Computed values

r²SCAN run on amorphous In-Ga oxide (In:Ga = 3:1), In atom (bonded to 5 O; to 6 O without the defect; 3.22 Å from the defect) at interstitial H (charge -1; as H on metal; nearest metals In at 1.8 Å, In at 1.9 Å, Ga at 3.1 Å, In at 3.2 Å and In at 3.4 Å) (remark: such values missed their lab check, which had only other elements; a learned potential made the glass; usually not the lowest form at this charge; includes a lasting rearrangement of the glass; the sign means little, as η is near 1) finished: quadrupole coupling C_Q of ¹¹⁵In = -167 MHz, field-gradient asymmetry η = 0.99
HSE06 on r2SCAN geometries run on amorphous In-Zn-O with In:Zn = 1:1, In atom (bonded to 5 O at 2.10 to 2.21 Å), pristine, quenched model 3 (remark: such values missed their lab check, which had only other elements; a learned potential made the glass) finished: quadrupole coupling C_Q of ¹¹⁵In = -105 MHz
HSE06 on r2SCAN geometries run on non-crystalline In–Ga–Zn oxide with [In]:[Ga]:[Zn] = 2:1:1, In atom (bonded to 6 O; to 5 O without the defect; 2.83 Å from the defect) at interstitial H (charge -1; as a hydroxyl; nearest metals Zn at 2.5 Å, Ga at 2.8 Å, In at 2.8 Å, In at 3.0 Å and In at 3.0 Å) (remark: such values missed their lab check, which had only other elements; a learned potential made the glass; it may ionize in a larger cell; metals trap two of the electrons, and in HSE06 such forms are almost never as stable as charge +1) finished: quadrupole coupling C_Q of ¹¹⁵In = -133 MHz
LAK on r2SCAN geometries run on non-crystalline In–Ga–Zn oxide with [In]:[Ga]:[Zn] = 1:1:2, In atom (bonded to 6 O at 2.06 to 2.30 Å), pristine, quenched model 1 (remark: such values missed their lab check, which had only other elements; a learned potential made the glass; the sign means little, as η is near 1) finished: quadrupole coupling C_Q of ¹¹⁵In = 182 MHz